r2SCAN run on Co3Zn2Ge2 (cobalt zinc germanide) (R-3m, no. 166) (remark: metallic, and in good metals electrons carry most of the heat) finished: bulk over shear modulus = 2.12, longitudinal sound speed = 5.39 km/s, transverse sound speed = 2.90 km/s, mean sound speed = 3.24 km/s, Debye temperature = 414 K, minimum lattice thermal conductivity = 1.1 W/(m K)
r2SCAN run on PrCoSi (praseodymium cobalt silicide) (P4/nmm, no. 129) (remark: metallic, and in good metals electrons carry most of the heat) finished: bulk over shear modulus = 1.55, longitudinal sound speed = 4.18 km/s, transverse sound speed = 2.46 km/s, mean sound speed = 2.73 km/s, Debye temperature = 302 K, minimum lattice thermal conductivity = 0.70 W/(m K)
r2SCAN run on Zr3Ge (I-4) (remark: metallic, and in good metals electrons carry most of the heat) finished: bulk over shear modulus = 1.97, longitudinal sound speed = 5.30 km/s, transverse sound speed = 2.92 km/s, mean sound speed = 3.25 km/s, Debye temperature = 350 K, minimum lattice thermal conductivity = 0.81 W/(m K)
r2SCAN+rVV10 run on AgSb3 (silver antimonide) (R-3m, no. 166) (remark: metallic, and in good metals electrons carry most of the heat) finished: bulk over shear modulus = 2.66, longitudinal sound speed = 3.72 km/s, transverse sound speed = 1.86 km/s, mean sound speed = 2.09 km/s, Debye temperature = 210 K, minimum lattice thermal conductivity = 0.47 W/(m K)
r2SCAN run on ScPd4CuGa2 (P4/mmm) (remark: metallic, and in good metals electrons carry most of the heat) finished: bulk over shear modulus = 4.94, longitudinal sound speed = 4.57 km/s, transverse sound speed = 1.82 km/s, mean sound speed = 2.06 km/s, Debye temperature = 250 K, minimum lattice thermal conductivity = 0.76 W/(m K)
r2SCAN run on YScNiZn intermetallic (F-43m, no. 216) (remark: metallic, and in good metals electrons carry most of the heat) finished: bulk over shear modulus = 3.26, longitudinal sound speed = 4.59 km/s, transverse sound speed = 2.14 km/s, mean sound speed = 2.41 km/s, Debye temperature = 270 K, minimum lattice thermal conductivity = 0.70 W/(m K)
r2SCAN run on MgZn2Ga intermetallic (Cmcm, no. 63) (remark: metallic, and in good metals electrons carry most of the heat) finished: bulk over shear modulus = 1.80, longitudinal sound speed = 4.73 km/s, transverse sound speed = 2.67 km/s, mean sound speed = 2.97 km/s, Debye temperature = 346 K, minimum lattice thermal conductivity = 0.86 W/(m K)
r2SCAN+rVV10 run on C6H2Cl3OTl (C2/c) finished: bulk over shear modulus = 1.98, longitudinal sound speed = 2.69 km/s, transverse sound speed = 1.48 km/s, mean sound speed = 1.65 km/s, Debye temperature = 199 K, minimum lattice thermal conductivity = 0.52 W/(m K)
r2SCAN run on LaCrSi (Pnma) finished: bulk over shear modulus = 1.46, longitudinal sound speed = 4.91 km/s, transverse sound speed = 2.94 km/s, mean sound speed = 3.25 km/s, Debye temperature = 345 K, minimum lattice thermal conductivity = 0.76 W/(m K)
r2SCAN run on LaMg3P3 (lanthanum magnesium phosphide) (P63/mmc, no. 194) finished: bulk over shear modulus = 1.63, longitudinal sound speed = 6.19 km/s, transverse sound speed = 3.60 km/s, mean sound speed = 3.99 km/s, Debye temperature = 414 K, minimum lattice thermal conductivity = 0.91 W/(m K)
r2SCAN run on ScMgIn2 intermetallic (P4/mmm, no. 123) (remark: metallic, and in good metals electrons carry most of the heat) finished: bulk over shear modulus = 1.40, longitudinal sound speed = 4.71 km/s, transverse sound speed = 2.85 km/s, mean sound speed = 3.15 km/s, Debye temperature = 336 K, minimum lattice thermal conductivity = 0.74 W/(m K)
r2SCAN run on LiAlP4O12 (Pbcn, no. 60) finished: bulk over shear modulus = 1.42, longitudinal sound speed = 6.26 km/s, transverse sound speed = 3.78 km/s, mean sound speed = 4.18 km/s, Debye temperature = 532 K, minimum lattice thermal conductivity = 1.4 W/(m K)
r2SCAN run on BaVF7 (barium vanadium fluoride) (P21/m, no. 11) finished: bulk over shear modulus = 1.98, longitudinal sound speed = 4.10 km/s, transverse sound speed = 2.26 km/s, mean sound speed = 2.51 km/s, Debye temperature = 314 K, minimum lattice thermal conductivity = 0.84 W/(m K)
r2SCAN run on Hf3PtAu2Zn3 intermetallic (P-62m, no. 189) (remark: metallic, and in good metals electrons carry most of the heat) finished: bulk over shear modulus = 3.02, longitudinal sound speed = 3.99 km/s, transverse sound speed = 1.91 km/s, mean sound speed = 2.15 km/s, Debye temperature = 246 K, minimum lattice thermal conductivity = 0.64 W/(m K)
r2SCAN run on Fe6CoSi (P4/mmm) (remark: metallic, and in good metals electrons carry most of the heat) finished: bulk over shear modulus = 2.07, longitudinal sound speed = 6.24 km/s, transverse sound speed = 3.38 km/s, mean sound speed = 3.78 km/s, Debye temperature = 499 K, minimum lattice thermal conductivity = 1.4 W/(m K)
r2SCAN run on Ni4Pd intermetallic (Immm, no. 71) (remark: metallic, and in good metals electrons carry most of the heat) finished: bulk over shear modulus = 2.32, longitudinal sound speed = 5.75 km/s, transverse sound speed = 3.01 km/s, mean sound speed = 3.36 km/s, Debye temperature = 443 K, minimum lattice thermal conductivity = 1.3 W/(m K)
r2SCAN run on La4CuIn3 intermetallic (P4/mmm, no. 123) (remark: metallic, and in good metals electrons carry most of the heat) finished: bulk over shear modulus = 2.41, longitudinal sound speed = 3.36 km/s, transverse sound speed = 1.74 km/s, mean sound speed = 1.94 km/s, Debye temperature = 188 K, minimum lattice thermal conductivity = 0.40 W/(m K)
r2SCAN run on Sr3YSn12 intermetallic (P4/mmm, no. 123) (remark: metallic, and in good metals electrons carry most of the heat) finished: bulk over shear modulus = 1.85, longitudinal sound speed = 3.56 km/s, transverse sound speed = 1.99 km/s, mean sound speed = 2.22 km/s, Debye temperature = 218 K, minimum lattice thermal conductivity = 0.46 W/(m K)
r2SCAN run on Sc3MnRh4 (R-3m) (remark: metallic, and in good metals electrons carry most of the heat) finished: bulk over shear modulus = 2.23, longitudinal sound speed = 5.61 km/s, transverse sound speed = 2.97 km/s, mean sound speed = 3.32 km/s, Debye temperature = 394 K, minimum lattice thermal conductivity = 1.0 W/(m K)
r2SCAN run on HoCo12B6 (R-3m) (remark: metallic, and in good metals electrons carry most of the heat) finished: bulk over shear modulus = 1.87, longitudinal sound speed = 6.66 km/s, transverse sound speed = 3.72 km/s, mean sound speed = 4.14 km/s, Debye temperature = 578 K, minimum lattice thermal conductivity = 1.7 W/(m K)
r2SCAN run on AgCu2SiF8 (P-1, no. 2) finished: bulk over shear modulus = 2.60, longitudinal sound speed = 3.84 km/s, transverse sound speed = 1.94 km/s, mean sound speed = 2.17 km/s, Debye temperature = 280 K, minimum lattice thermal conductivity = 0.81 W/(m K)
r2SCAN run on KLi2BO3 (Pnma, no. 62) finished: bulk over shear modulus = 2.30, longitudinal sound speed = 6.01 km/s, transverse sound speed = 3.15 km/s, mean sound speed = 3.52 km/s, Debye temperature = 463 K, minimum lattice thermal conductivity = 1.3 W/(m K)
r2SCAN+U run on ZnMnSiO5 (P-1, no. 2) finished: bulk over shear modulus = 2.13, longitudinal sound speed = 6.93 km/s, transverse sound speed = 3.73 km/s, mean sound speed = 4.16 km/s, Debye temperature = 569 K, minimum lattice thermal conductivity = 1.7 W/(m K)
r2SCAN run on ZnBeS2 (zinc beryllium sulfide) (Cm, no. 8) finished: bulk over shear modulus = 1.77, longitudinal sound speed = 6.69 km/s, transverse sound speed = 3.80 km/s, mean sound speed = 4.22 km/s, Debye temperature = 491 K, minimum lattice thermal conductivity = 1.2 W/(m K)